r²SCAN+rVV10 run on Ca3Ni3Zn (Cmcm) finished: energy of formation = -0.2 eV per atom
HSE06 hybrid DFT run on CaMg28ZnCr2O32 (Fmmm) finished: energy of formation = -2.7 eV per atom
r²SCAN+U run on La2ZnNiO6 (P21/c) finished: energy of formation = -2.6 eV per atom
HSE06 hybrid DFT run on delafossite YCuO2 (R-3m) finished: energy of formation = -2.5 eV per atom
r²SCAN+rVV10 run on YPd5Sn (P4/mmm) finished: energy of formation = -0.7 eV per atom
r2SCAN meta-GGA run on ZnSc2S4 (Fd-3m) finished: energy of formation = -1.8 eV per atom
r2SCAN meta-GGA run on BaZn2As2 (P-3m1) finished: energy of formation = -0.8 eV per atom
r2SCAN meta-GGA run on SrRu3O9 (P6/mmm) finished: energy of formation = -1.3 eV per atom
r2SCAN meta-GGA run on Pd2Au (C2/c) finished: energy of formation = 0.0 eV per atom
r²SCAN+rVV10 run on Cu2MnTe2 (P2/c) finished: energy of formation = -0.2 eV per atom
r2SCAN meta-GGA run on Sr2H3I (P-3m1) finished: energy of formation = -1.0 eV per atom
r2SCAN meta-GGA run on Ba3Y(BO3)3 (R-3) finished: energy of formation = -3.2 eV per atom
r²SCAN+U run on MgNiGa2Cr2O8 (C2) finished: energy of formation = -2.3 eV per atom
r2SCAN meta-GGA run on Ir2ZrSi (Cmcm) finished: energy of formation = -1.0 eV per atom
r2SCAN meta-GGA run on Mg2(BO3)F (Pnma) finished: energy of formation = -3.1 eV per atom
r²SCAN+rVV10 run on CaPd2P2 (I4/mmm) finished: energy of formation = -0.9 eV per atom